r2SCAN meta-GGA predicts that Ru3ZnAl4 (P4/mmm, tetragonal) has a real relative permittivity (n² − k²) at 633 nm of 0.74 and an Im(ε) at 633 nm of 17. r2SCAN meta-GGA gives Ca8Pd2Al (C2/m, monoclinic) a real relative permittivity (n² − k²) at 633 nm of -8.7 and an Im(ε) at 633 nm of 8.9. r2SCAN+U gives ordered AmZr0.5Ti0.5O3 (I4/m, tetragonal) a real relative permittivity (n² − k²) at 633 nm of 5.2 and an Im(ε) at 633 nm of 0.67. r2SCAN meta-GGA gives CrSi (P4/nmm, tetragonal) a real relative permittivity (n² − k²) at 633 nm of 1.8 and an Im(ε) at 633 nm of 17. r2SCAN meta-GGA predicts that Sc3PS2 (Immm, orthorhombic) has a real relative permittivity (n² − k²) at 633 nm of 0.10 and an Im(ε) at 633 nm of 2.3. r2SCAN+rVV10 predicts that CaBi2 (Cmcm, orthorhombic) has a real relative permittivity (n² − k²) at 633 nm of -5.3 and an Im(ε) at 633 nm of 18. r2SCAN meta-GGA predicts that Ca3In11 (Immm, orthorhombic) has a real relative permittivity (n² − k²) at 633 nm of -12 and an Im(ε) at 633 nm of 31. r2SCAN meta-GGA predicts that La2PdCu3Sb4 (P-4m2) has a real relative permittivity (n² − k²) at 633 nm of 0.54 and an Im(ε) at 633 nm of 21. r2SCAN meta-GGA gives Ca3Ni4Cu4 (I-43m, cubic) a real relative permittivity (n² − k²) at 633 nm of -6.5 and an Im(ε) at 633 nm of 16. r2SCAN meta-GGA gives Sr2AuZn2 (Amm2, orthorhombic) a real relative permittivity (n² − k²) at 633 nm of -6.9 and an Im(ε) at 633 nm of 7.5. r2SCAN meta-GGA gives Hf2Hg (I4/mmm) a real relative permittivity (n² − k²) at 633 nm of 8.6 and an Im(ε) at 633 nm of 20. r2SCAN meta-GGA predicts that Sr3Rh2O7 (I4/mmm) has a real relative permittivity (n² − k²) at 633 nm of 5.9 and an Im(ε) at 633 nm of 4.0. r2SCAN meta-GGA predicts that Zr4PdAg (P4/mmm, tetragonal) has a real relative permittivity (n² − k²) at 633 nm of -2.8 and an Im(ε) at 633 nm of 30. r2SCAN meta-GGA gives RhPtAl2 (P4/mmm, tetragonal) a real relative permittivity (n² − k²) at 633 nm of -4.8 and an Im(ε) at 633 nm of 9.3. r2SCAN meta-GGA gives Ta2Ni3Pt4 (C2/m) a real relative permittivity (n² − k²) at 633 nm of 9.9 and an Im(ε) at 633 nm of 27. r2SCAN meta-GGA gives ordered CaRh2Sn1.5Ge0.5 (P-4m2, tetragonal) a real relative permittivity (n² − k²) at 633 nm of -7.7 and an Im(ε) at 633 nm of 11. r2SCAN meta-GGA gives YMgAu2Ga2 (P-3m1, trigonal) a real relative permittivity (n² − k²) at 633 nm of -3.8 and an Im(ε) at 633 nm of 8.4. r2SCAN meta-GGA gives Au2InGa3 (P-4m2) a real relative permittivity (n² − k²) at 633 nm of -5.4 and an Im(ε) at 633 nm of 28. r2SCAN meta-GGA gives La2GaGe3 (Pmm2, orthorhombic) a real relative permittivity (n² − k²) at 633 nm of -9.0 and an Im(ε) at 633 nm of 17. r2SCAN meta-GGA predicts that YAu2ZnGa2 (P-3m1, trigonal) has a real relative permittivity (n² − k²) at 633 nm of -6.5 and an Im(ε) at 633 nm of 14. r2SCAN meta-GGA gives SmIrGe2 (Immm, orthorhombic) a real relative permittivity (n² − k²) at 633 nm of 7.2 and an Im(ε) at 633 nm of 15. r2SCAN meta-GGA gives La3ZnAl2 (P-3m1, trigonal) a real relative permittivity (n² − k²) at 633 nm of -0.55 and an Im(ε) at 633 nm of 23. r2SCAN meta-GGA gives MgHfAu2 (P4/mmm, tetragonal) a real relative permittivity (n² − k²) at 633 nm of -7.4 and an Im(ε) at 633 nm of 11. r2SCAN meta-GGA gives ZrRhPdZn (I-4m2, tetragonal) a real relative permittivity (n² − k²) at 633 nm of 3.7 and an Im(ε) at 633 nm of 22.